Simulation summary

1. Al2MoTi3 (space group P-3m1): r2SCAN meta-GGA phonon-limited resistivity at 300 K along the best direction in r2SCAN 57.32 μΩ cm, ratio of the highest to the lowest resistivity by direction in r2SCAN 1.15, phonon-limited resistivity at 77 K by Ziman's formula in r2SCAN 6.93 μΩ cm, rise of the phonon-limited resistivity with temperature at 300 K in r2SCAN 0.385 % per K, Drude lifetime of the electrons at 300 K in r2SCAN 32.1 fs, plasma energy in r2SCAN 1.59 eV
2. eta-Hf3N2 (space group R-3m): r2SCAN meta-GGA phonon-limited resistivity at 300 K along the best direction in r2SCAN 20.52 μΩ cm
3. Co2Zr6N (space group P2_1/c): r2SCAN meta-GGA phonon-limited resistivity at 300 K along the best direction in r2SCAN 174.42 μΩ cm
4. In4Au3K (space group C2/m): r2SCAN meta-GGA phonon-limited resistivity at 300 K along the best direction in r2SCAN 21.57 μΩ cm, ratio of the highest to the lowest resistivity by direction in r2SCAN 1.89, phonon-limited resistivity at 77 K by Ziman's formula in r2SCAN 7.33 μΩ cm, rise of the phonon-limited resistivity with temperature at 300 K in r2SCAN 0.338 % per K, Drude lifetime of the electrons at 300 K in r2SCAN 5.1 fs, plasma energy in r2SCAN 5.58 eV
5. Y3Cu6Sn5 (space group Immm): r2SCAN meta-GGA phonon-limited resistivity at 300 K along the best direction in r2SCAN 22.18 μΩ cm
6. Hf6ON2 (space group P-31m): r2SCAN meta-GGA phonon-limited resistivity at 300 K along the best direction in r2SCAN 29.24 μΩ cm, ratio of the highest to the lowest resistivity by direction in r2SCAN 2.01, phonon-limited resistivity at 77 K by Ziman's formula in r2SCAN 5.90 μΩ cm, rise of the phonon-limited resistivity with temperature at 300 K in r2SCAN 0.395 % per K, Drude lifetime of the electrons at 300 K in r2SCAN 9.9 fs, plasma energy in r2SCAN 3.35 eV
7. InZnAg3 (space group P2_1/m): r2SCAN meta-GGA phonon-limited resistivity at 300 K along the best direction in r2SCAN 5.68 μΩ cm, ratio of the highest to the lowest resistivity by direction in r2SCAN 1.86, phonon-limited resistivity at 77 K by Ziman's formula in r2SCAN 1.58 μΩ cm, rise of the phonon-limited resistivity with temperature at 300 K 0.343 % per K, Drude lifetime of the electrons at 300 K in r2SCAN 11.7 fs, plasma energy in r2SCAN 7.51 eV
8. BiZr2Sc (space group Cmcm): r2SCAN meta-GGA phonon-limited resistivity at 300 K along the best direction in r2SCAN 64.85 μΩ cm, ratio of the highest to the lowest resistivity by direction in r2SCAN 1.85, phonon-limited resistivity at 77 K by Ziman's formula in r2SCAN 13.67 μΩ cm, rise of the phonon-limited resistivity with temperature at 300 K in r2SCAN 0.356 % per K, Drude lifetime of the electrons at 300 K in r2SCAN 8.8 fs, plasma energy in r2SCAN 2.62 eV
9. Cu3SiSe4 (space group I-42m): r2SCAN meta-GGA phonon-limited resistivity at 300 K along the best direction in r2SCAN 43.67 μΩ cm, ratio of the highest to the lowest resistivity by direction in r2SCAN 1.05, phonon-limited resistivity at 77 K by Ziman's formula in r2SCAN 7.60 μΩ cm, rise of the phonon-limited resistivity with temperature at 300 K in r2SCAN 0.366 % per K, Drude lifetime of the electrons at 300 K in r2SCAN 14.4 fs, plasma energy in r2SCAN 2.77 eV
10. CdAuZr (space group P6_3/mmc): r2SCAN meta-GGA phonon-limited resistivity at 300 K along the best direction in r2SCAN 19.64 μΩ cm
11. Mg5NdSb4 (space group P-3m1): r2SCAN meta-GGA phonon-limited resistivity at 300 K along the best direction in r2SCAN 40.53 μΩ cm
12. fluorite-type cobalt disilicide: r2SCAN meta-GGA phonon-limited resistivity at 300 K along the best direction in r2SCAN 9.01 μΩ cm, ratio of the highest to the lowest resistivity by direction in r2SCAN 1.00, phonon-limited resistivity at 77 K by Ziman's formula in r2SCAN 0.74 μΩ cm, rise of the phonon-limited resistivity with temperature at 300 K in r2SCAN 0.419 % per K, Drude lifetime of the electrons at 300 K in r2SCAN 12.6 fs, plasma energy in r2SCAN 6.55 eV; vs experimental value: plasma energy = 5.8 eV (optical)
13. ZrHf3N (space group Pm): r2SCAN meta-GGA phonon-limited resistivity at 300 K along the best direction in r2SCAN 34.46 μΩ cm, ratio of the highest to the lowest resistivity by direction in r2SCAN 4.28, phonon-limited resistivity at 77 K by Ziman's formula in r2SCAN 7.93 μΩ cm, rise of the phonon-limited resistivity with temperature at 300 K in r2SCAN 0.368 % per K, Drude lifetime of the electrons at 300 K 16.98 fs, plasma energy in r2SCAN 2.38 eV
14. Sc5O6 (space group C2/m): r2SCAN meta-GGA phonon-limited resistivity at 300 K along the best direction in r2SCAN 15.64 μΩ cm, ratio of the highest to the lowest resistivity by direction in r2SCAN 2.23, phonon-limited resistivity at 77 K by Ziman's formula 1.03 μΩ cm, rise of the phonon-limited resistivity with temperature at 300 K in r2SCAN 0.459 % per K, Drude lifetime of the electrons at 300 K in r2SCAN 10.6 fs, plasma energy in r2SCAN 4.64 eV
15. Zr6ON2 (space group Pnnm): r2SCAN meta-GGA phonon-limited resistivity at 300 K along the best direction in r2SCAN 115.29 μΩ cm
16. RhTaSi (space group Pnma): r2SCAN meta-GGA phonon-limited resistivity at 300 K along the best direction in r2SCAN 43.47 μΩ cm
17. Zn3CaSr (space group Cmcm): r2SCAN meta-GGA phonon-limited resistivity at 300 K along the best direction in r2SCAN 20.64 μΩ cm, ratio of the highest to the lowest resistivity by direction in r2SCAN 1.87, phonon-limited resistivity at 77 K by Ziman's formula in r2SCAN 5.75 μΩ cm, rise of the phonon-limited resistivity with temperature at 300 K in r2SCAN 0.346 % per K, Drude lifetime of the electrons at 300 K in r2SCAN 8.4 fs, plasma energy in r2SCAN 4.54 eV
18. Al4RhMg2Ge2 (space group I4/mmm): r2SCAN meta-GGA phonon-limited resistivity at 300 K along the best direction in r2SCAN 21.87 μΩ cm